First-principles data

With r2SCAN+rVV10, we obtain for the reaction O-H* + O-SnMe3* → (O)2SnMe2* + CH4 (later ligand exchange; following O-H* + SnMe4 → O-SnMe3* + CH4; the grafted Sn is bonded to one O of the surface) on amorphous SiO2 with 4.1 OH per nm² (1.45 nm² cell) (remark: one patch of a glass that a learned potential made) a computed thin-slab band gap with surface states for the starting surface of 5.55 eV and a computed electronic gap of the thin slab model with its surface states in the TS structure of 4.91 eV.
Calculations on the etch step (*Si)2(*SiF)Si• + SF4(g) → (*Si)2(*SiF)SiF + SF3(g) (the dangling bond taking F from SF4) on fluorine-passivated Si(100)-2×1 surface with one fluorine atom on each dimer atom (in-plane cell area of 1.18 nm²) with HSE06-D3(BJ)//r2SCAN+rVV10 (remark: its k-points omit Γ, so the gap may be too wide) yield a computed electronic band gap of the thin slab prior to the step, with surface states included of 1.44 eV, a highest occupied level of the slab relative to the vacuum level before reaction of -6.73 eV, a lowest unoccupied orbital energy of the initial slab on the absolute vacuum scale of -5.29 eV and a computed thin-slab bandgap (transition state, surface states included) of 0.73 eV.
Calculations on the reaction O-SiMe2(NMe2)* + H2O → O-SiMe2(OH)* + HNMe2 (co-reactant's ligand exchange; following O-H* + SiMe2(NMe2)2 → O-SiMe2(NMe2)* + HNMe2; the grafted Si is bonded to one O of the surface) on amorphous InGaZnO4 with a surface OH density of 6.9 nm⁻² (simulation cell of area 1.16 nm²) with HSE06-D3(BJ)//r2SCAN+rVV10 (remark: one patch of a glass that a learned potential made) yield a computed thin-slab band gap with surface states for the starting surface of 2.98 eV, a highest occupied level of the slab relative to the vacuum level before the reaction of -6.32 eV, a position of the initial slab's lowest empty electronic state relative to E_vac of -3.35 eV, a computed E_gap (thin slab, incl. surface states, after reaction, any gas product removed) of 2.93 eV, a slab HOMO energy vs. vacuum after reaction (any gas-phase product removed) of -6.83 eV and a slab LUMO energy relative to vacuum after the reaction step (any gaseous product removed) of -3.90 eV.
With HSE06-D3(BJ)//r2SCAN+rVV10, we obtain for the etch step (*Ge)GeCl3 → *GeCl + GeCl2(g) (GeCl2 leaving; once the site has reacted with 2 HCl) on hydrogen-passivated Ge(100)-2×1 surface with one hydrogen atom on each dimer atom (in-plane cell area of 1.28 nm²) (remark: its k-points omit Γ, so the gap may be too wide) a computed electronic band gap of the thin slab prior to the step, with surface states included of 1.83 eV, a highest occupied level of the slab relative to the vacuum level before reaction of -5.66 eV and a lowest unoccupied orbital energy of the initial slab on the absolute vacuum scale of -3.83 eV.
Calculations on the reaction N-H* + AlMeCl2 → N-AlCl2* + CH4 (first ligand exchange) on β-Si3N4(0001) slab with 6.0 NH2 and 6.0 NH surface sites per nm² (simulation cell of area 1.50 nm²) with HSE06-D3(BJ)//r2SCAN+rVV10 yield a computed thin-slab band gap with surface states for the starting surface of 4.14 eV, a highest occupied level of the slab relative to the vacuum level before the reaction of -4.86 eV, a position of the initial slab's lowest empty electronic state relative to E_vac of -0.72 eV, a computed electronic gap of the thin slab model with its surface states in the TS structure of 4.50 eV, a computed E_gap (thin slab, incl. surface states, after reaction, any gas product removed) of 4.05 eV and a slab HOMO energy vs. vacuum after reaction (any gas-phase product removed) of -5.41 eV.
Calculations on the reaction O-AlMeCl* + H2O → O-AlCl(OH)* + CH4 (co-reactant's ligand exchange; following O-H* + AlMe2Cl → O-AlMeCl* + CH4; the grafted Al is bonded to two O and one OH of the surface) on hydroxylated monoclinic HfO2(001), with 7.6 bridging OH per nm² (simulation cell of area 1.06 nm²) with r2SCAN+rVV10 yield a computed thin-slab band gap with surface states for the starting surface of 4.09 eV and a computed E_gap (thin slab, incl. surface states, after reaction, any gas product removed) of 4.53 eV.
Calculations on the etch step *Al + *NH2 + HF(g) → *Al-F + NH3(g) (HF turning NH2 into NH3; once the site has reacted with 2 HF) on bare AlN(10-10) (0.93 nm² cell) with r2SCAN+rVV10 yield a computed electronic band gap of the thin slab prior to the step, with surface states included of 3.20 eV and a computed thin-slab E_gap incl. surface states after reaction and desorption of any volatile product of 3.21 eV.